formula & symmetry & system & theory & remark & result \\
\hline
InAsSnS & R3m & - & HSE06 & - & calculated band gap 0.0 eV \\
Na₃PoF & Pm3̄m & neutral sodium vacancy, 40-site supercell & r2SCAN & - & average outward displacement of the defect's nearest neighbors 0.173 Å; displacement d_max of the most displaced host atom 0.173 Å \\
Hg₂MgO₃ & Cmc2₁ & - & revTPSS & doubtful: it includes the strain energy of another functional's geometry & ΔEf -1.0 eV per atom \\
Sc2Ge & P4/nmm & - & HSE03 & - & calculated band gap 0.0 eV \\
Ba₃PbO₄ & Amm2 & - & SevenNet-l3i5+D3(BJ) (machine-learned potential) & doubtful: the cell and its end members may not have kept one structure & energy of mixing ΔE_mix (reference states: PbO and BaO, both in space group Pbcm) -25.14 meV/atom \\
Rh₂Pd₃ (101̄1) & R3̄m & 9.4 Å thick layer & optB88-vdW & - & density of states within about 0.2 eV of the Fermi energy 1.718 states/eV per atom \\
zinc metasilicate ilmenite & - & substitutional cadmium impurity at the silicon site, on 1 of 14 sublattice sites & BEEF-vdW & - & total spin moment per cell 1.998 Bohr magnetons; max. atomic spin moment ms 0.194 Bohr magnetons \\
In₄AlAsSb₄ (100) & Imm2 & 9.0 Å thick layer & vdW-DF2 & doubtful: it includes the strain energy of another functional's geometry & surface energy σ 0.4 J/m² \\